Simulation summary

CoNi2Te2 [Ibam], (010) surface, 10.4 Å film by LDA → calculated E_gap 0.00 eV
V3TaTe8 [P-6m2], neutral vanadium-on-Te antisite (site 2 of 4), 36-atom simulation cell by LDA → N(E) within ~0.4 eV of EF 0.655 states/eV per atom, spin polarization near the Fermi level -14.51 %, net μ_spin per cell 10.01 μB, largest on-site spin moment 2.261 μB
InCuCo [Cmcm], Pt-on-Co substitution (PtCo), 1 out of 8 by PBEsol → N(E) within ~0.4 eV of EF 0.721 states/eV per atom, spin polarization near the Fermi level -4.88 %, net μ_spin per cell 0.816 μB, largest on-site spin moment 1.380 μB
NiTi3, thin (001)-oriented layer, thickness ≈ 8 Å, Fe substituted for the outermost Ni by HISS → WF 4.22 eV